Simulation summary

crystal; space group; system; theory; remark; result; experimental value
Mn3Si; Fm-3m; -1.2% uniaxial strain along [001]; AM05; -; "electronic density of states near the Fermi level (within about 0.2 eV) 1.085 states/eV per atom; mean Fermi speed 1.753 10⁵ m/s; spin polarisation in the vicinity of the Fermi level 64.52 %; maximum site-projected spin moment 2.011 Bohr magnetons; E_strain 1.011 meV/atom; uniaxial tensile stress (negative in compression) -2.360 GPa"; unstrained Mn3Si (Heusler type, Fm-3m): ordered moment = 2 μB (for Mn, Mn I site, approximate)
Na2Mg2SbBi; P4mm; -; PET-OMat-S (machine-learned potential); -; ΔHf -0.44 eV/atom; -
Al4GeHfO10; Amm2; -; r2SCAN; -; theoretical VBM–CBM gap 4.77 eV; -
Al4NP3; P-4m2; -; PBEsol; -; softest optical mode frequency at q = 0 (negative if unstable) 106.8 1/cm; -
In3NaP2Te2; P-4m2; -; r2SCAN; -; ΔHf -0.53 eV/atom; -
Cu2NiPt; P4/mmm; -; PET-OMat-S (machine-learned potential); -; "elastic constant C44 92.60 GPa; Poisson's ratio (Voigt–Reuss–Hill average) 0.342; longitudinal sound velocity vl (polycrystalline) 4.587 km/s; transverse elastic wave velocity in the polycrystal 2.247 km/s; θD from the mean sound velocity 323.2 K"; -
GaNi2Pd; P4/mmm; -; HISS; doubtful: the cell isn't fully relaxed; average volume per atom 13.3 Å3/atom; -
Sn2SiC; P3m1; uniaxially strained by +2% along [0001]; r2SCAN; -; average volume per atom 21.7 Å3/atom; -
B2NP; P3m1; (11-20)-plane biaxial strain: +1.5%; MACE-MPA-0 (machine-learned potential); -; "E_strain 5.323 meV/atom; average in-plane stress (σxx + σyy)/2 (tensile > 0) 6.326 GPa"; -
Sn4RhIr; P4/mmm; -; HSEsol+SOC; -; electronic density of states near the Fermi level (within about 0.2 eV) 0.313 states/eV per atom; -
In2SrBaO6; Fm-3m; -; MACE-MPA-0 (machine-learned potential); -; bulk modulus K 109 GPa; -
Ge3SeTe2; P3m1; -; PBEsol; without LO-TO splitting; ω_max(Γ) 183 1/cm; -